{"compound": "Pd-Cu-Ga compound PdCu5Ga2", "space_group": "Pbam, orthorhombic", "method": "DFT-r2SCAN", "density of states at the Fermi level [per eV per atom]": 0.32}
{"compound": "SrLi2GeO2S2", "space_group": "C2, monoclinic", "method": "DFT-r2SCAN", "principal EFG component V_zz at the O site [×10²¹ V/m²]": 8.89, "electric field gradient asymmetry η at the oxygen nucleus": 0.16, "absolute value of the nuclear quadrupole coupling constant of oxygen [MHz]": 5.50, "highest-frequency O NQR line [MHz]": 1.64, "principal EFG component V_zz at the S site [×10²¹ V/m²]": 13.0, "electric field gradient asymmetry η at the sulfur nucleus": 0.15}
{"compound": "Rh4PtGa5", "space_group": "P4/mmm", "method": "DFT-r2SCAN", "average volume of rhodium atoms by Bader partitioning [Å^3]": 16.2, "average volume of platinum atoms by Bader partitioning [Å^3]": 18.9, "average volume of gallium atoms by Bader partitioning [Å^3]": 10.9}
{"compound": "NaRb2GeBr5", "space_group": "Cmc2_1, orthorhombic", "method": "r2SCAN+SOC", "spin splitting of the valence band [meV]": 3, "spin-splitting coefficient α_VB [eV Å]": 0.13, "SOC-induced conduction-band spin splitting [meV]": 110}
{"compound": "RbBa2IrO4", "space_group": "I4/mmm", "method": "r2SCAN shifted to the HSE06 gap", "long-wavelength refractive index": 2.07, "electronic dielectric constant": 4.27, "real refractive index (589 nm)": 2.17, "optical anisotropy Δn in the long-wavelength limit": 0.165, "birefringence at a wavelength of 589 nm": 0.202, "E_onset (direct absorption, α = 1/μm) [eV]": 2.27}
{"compound": "Mg-Ti-Ir compound MgTi3Ir4", "space_group": "R-3m, rhombohedral", "method": "DFT-r2SCAN", "Ti 3d orbital occupancy per atom": 2.8, "occupied Ti 3d band center relative to the Fermi level [eV]": -3.42, "Ir 5d orbital occupancy per atom": 8.1, "occupied Ir 5d band center relative to the Fermi level [eV]": -3.86}
{"compound": "Y2Co3Ni", "space_group": "R-3m", "method": "DFT-r2SCAN", "magnetisation μ_0M [T]": 0.39, "spin polarization ratio at the Fermi level [%]": -26}
{"compound": "Bi2Y4AsSe", "space_group": "P2/m, monoclinic", "method": "r2SCAN+rVV10", "stiffness matrix element C44 [GPa]": 61.8, "stiffness matrix element C55 [GPa]": 61.0, "stiffness matrix element C66 [GPa]": 45.3, "stiffness matrix element C15 [GPa]": -19.0, "stiffness matrix element C25 [GPa]": 19.2, "stiffness matrix element C35 [GPa]": 0.0}
{"compound": "Al3O3N", "space_group": "Pnma, orthorhombic", "method": "r2SCAN shifted to the HSE06 gap", "long-wavelength refractive index": 1.80, "electronic dielectric constant": 3.23, "real refractive index (589 nm)": 1.81, "optical anisotropy Δn in the long-wavelength limit": 0.010, "birefringence at a wavelength of 589 nm": 0.010, "Abbe no.": 67}
{"compound": "Sc4GeTe2S", "space_group": "P2/m", "method": "DFT-HSE06", "calculated energy gap [eV]": 0.00}
{"compound": "OsBr3Cl", "space_group": "Cc, monoclinic", "method": "r2SCAN+rVV10", "average electron effective mass [m_e]": 8.40}
{"compound": "hafnium copper silicide HfCu6Si2", "space_group": "P4/mmm, tetragonal", "method": "DFT-r2SCAN", "reflection dip wavelength λ_dip [nm]": 540, "reflectance R(λ_dip) [%]": 47}
{"compound": "Ta-W-Mo compound TaW5Mo3", "space_group": "P-1, triclinic", "method": "DFT-r2SCAN", "mean Bader effective charge Q_B of Ta [e]": 0.72, "mean Bader effective charge Q_B of W [e]": -0.18, "mean Bader effective charge Q_B of Mo [e]": 0.06}
{"compound": "zirconium cobalt copper arsenide Zr4CoCuAs2", "space_group": "Pm, monoclinic", "method": "DFT-r2SCAN", "As 4s orbital occupancy per atom": 1.5, "occupied As 4s band center relative to the Fermi level [eV]": -12.06, "As 4p orbital occupancy per atom": 3.8, "occupied As 4p band center relative to the Fermi level [eV]": -4.15}
{"compound": "Sr-Ga-Sn compound SrGa3Sn", "space_group": "Imm2, orthorhombic", "method": "DFT-r2SCAN", "calculated energy gap [eV]": 0.00}
{"compound": "rubidium copper chromium sulfide Rb2Cu2CrS4", "space_group": "P4_2/mcm, tetragonal", "method": "DFT-r2SCAN", "Rb 4p orbital occupancy per atom": 6.0, "occupied Rb 4p band center relative to the valence band maximum [eV]": -11.83, "Cu 3d orbital occupancy per atom": 9.7, "occupied Cu 3d band center relative to the valence band maximum [eV]": -2.46, "Cr 3d orbital occupancy per atom": 4.9, "occupied Cr 3d band center relative to the valence band maximum [eV]": -3.03}
{"compound": "Cs2Tl2MgBr6", "space_group": "C2/m", "method": "r2SCAN+rVV10", "distance to the convex hull [meV per atom]": 91, "atomisation energy per atom [eV atom⁻¹]": 3.04, "ρ [g/cm3]": 4.74, "ΔE_f with SOC [eV atom⁻¹]": -1.466}
{"compound": "rubidium manganese hydride Rb3Mn2H9", "space_group": "R-3c, rhombohedral", "method": "r2SCAN shifted to the HSE06 gap", "long-wavelength refractive index": 1.86, "electronic dielectric constant": 3.47, "real refractive index (589 nm)": 2.05, "optical anisotropy Δn in the long-wavelength limit": 0.312, "birefringence at a wavelength of 589 nm": 0.615, "E_onset (direct absorption, α = 1/μm) [eV]": 2.53}
{"compound": "Pt5CuZn4", "space_group": "P4/mmm", "method": "DFT-r2SCAN", "remark": "metallic, and in good metals electrons carry most of the heat", "Pugh's ductility index (B/G)": 2.95, "v_l [km s⁻¹]": 4.35, "v_t [km s⁻¹]": 2.10, "v_m [km s⁻¹]": 2.36, "Debye temperature T_D [K]": 292, "minimum lattice contribution to the thermal conductivity [W m-1 K-1]": 0.82}
{"compound": "LiAgGa2Se4", "space_group": "I-4", "method": "DFT-r2SCAN", "distance between the nearest gallium and selenium atoms [angstrom]": 2.42, "distance between the nearest lithium and selenium atoms [angstrom]": 2.56, "distance between the nearest silver and selenium atoms [angstrom]": 2.65}
{"compound": "barium strontium fluoride BaSr2F8", "space_group": "Cm, monoclinic", "method": "DFT-r2SCAN", "electron effective mass at 4° from the a axis [m_e]": 36, "b-axis electron effective mass [m_e]": 36}
{"compound": "PtCu5Ga2", "space_group": "Pbam", "method": "DFT-r2SCAN", "principal EFG component V_zz at the Ga site [×10²¹ V/m²]": 3.30, "electric field gradient asymmetry η at the gallium nucleus": 0.44, "absolute value of the nuclear quadrupole coupling constant of gallium [MHz]": 13.6, "highest-frequency Ga NQR line [MHz]": 7.03}
{"compound": "Ag2Au4In3", "space_group": "C2/m", "method": "DFT-r2SCAN", "interband contribution to ε_2 at 3 eV": 6.9, "interband contribution to ε_2 at 5 eV": 3.5}
{"compound": "niobium manganese boride NbMnB4", "space_group": "Pbam, orthorhombic", "method": "DFT-r2SCAN", "orbital-resolved DOS at E_F for Nb 4d (eV⁻¹ per Nb atom)": 0.66, "orbital-resolved DOS at E_F for Mn 3d (eV⁻¹ per Mn atom)": 0.76, "orbital-resolved DOS at E_F for B 2p (eV⁻¹ per B atom)": 0.083}
{"compound": "rubidium niobium sulfide Rb3NbS4", "space_group": "Pnma, orthorhombic", "method": "DFT-r2SCAN", "r²SCAN bandgap excluding SOC [eV]": 2.80}
{"compound": "strontium aluminum arsenide Sr5Al2As6", "space_group": "Pbam, orthorhombic", "method": "r2SCAN+SOC", "spin splitting of the valence band [meV]": 0.00, "spin-splitting coefficient α_VB [eV Å]": 0.00, "SOC-induced conduction-band spin splitting [meV]": 0.00, "CB spin-splitting coefficient α [eV Å]": 0.00}
{"compound": "Y-Pt-Bi compound Y6PtBi2", "space_group": "P-62m, hexagonal", "method": "r2SCAN+rVV10", "principal EFG component V_zz at the Bi site [×10²¹ V/m²]": -6.99, "electric field gradient asymmetry η at the bismuth nucleus": 0.00, "absolute value of the nuclear quadrupole coupling constant of bismuth [MHz]": 71.3, "highest-frequency Bi NQR line [MHz]": 11.9}
{"compound": "Sr-Au-Al compound SrAu10Al2", "space_group": "Fmmm, orthorhombic", "method": "DFT-r2SCAN", "reflectivity at 450 nm [%]": 65, "reflectivity at 550 nm [%]": 73, "reflectivity at 633 nm [%]": 74, "reflectivity at 650 nm [%]": 73}
{"compound": "Li4Mn3SbP4O16", "space_group": "P1, triclinic", "method": "DFT-HSE06", "magnitude of the largest Mn magnetic moment within atomic spheres [Bohr magnetons]": 4.26, "magnitude of the largest Sb magnetic moment within atomic spheres [Bohr magnetons]": 0.11}
{"compound": "cobalt nickel phosphide Co3NiP4", "space_group": "Pm, monoclinic", "method": "DFT-r2SCAN", "net magnetization [Bohr magnetons per atom]": 0.00}
{"compound": "potassium palladium platinum oxide K2PdPtO4", "space_group": "Amm2, orthorhombic", "method": "DFT-r2SCAN", "modulus of the Pt atomic spin moment with SO coupling [Bohr magnetons]": 0.47, "modulus of the O atomic spin moment with SO coupling [Bohr magnetons]": 0.21}
{"compound": "Sr-Mg-Zn-Al compound Sr2Mg3Zn4Al", "space_group": "P-4m2, tetragonal", "method": "DFT-r2SCAN", "reflectivity at 450 nm [%]": 58, "reflectivity at 550 nm [%]": 61, "reflectivity at 633 nm [%]": 67, "reflectivity at 650 nm [%]": 67}